Computed values

marcasite-type RuP2 [Pnnm] by HSE06 => calculated energy gap 1.05 eV; vs experimental value: optical gap = 0.8 eV (300 K, direct)
tetragonal ordered Cd0.8Zn0.2S [I-4] by r2SCAN => calculated energy gap 1.70 eV
rhombohedral InGaAsP [R3m] by HSE06+D3 => calculated energy gap 0.84 eV
Ga2CS [I-42d] by evGW0 => calculated energy gap 2.83 eV
C14 Laves phase TiFe2 [P63/mmc] by r2SCAN => calculated energy gap 0.00 eV
tetragonal KRhAs [P4/nmm] by rev-vdW-DF2 => calculated energy gap 0.00 eV
orthorhombic ordered Mg0.5Zn0.5S [Pna21] by G0W0 with spin-orbit coupling => calculated energy gap 4.67 eV
Sr2PrInTe5 [Cmc21] by HSE06 (remark: 4f levels left out) => calculated energy gap 1.54 eV
tetragonal Rb2NaMnF6 [I4/mmm] by r2SCAN => calculated energy gap 1.13 eV
orthorhombic BaTi4O9 [Pmmn] by DD-RSH-CAM with spin-orbit coupling => calculated energy gap 5.61 eV; vs experimental value: band gap = 3.7 eV
LiAsO3 [C2/c] by HSE06 => calculated energy gap 5.41 eV
triclinic Ti4Ir3 [P-1] by r2SCAN => calculated energy gap 0.00 eV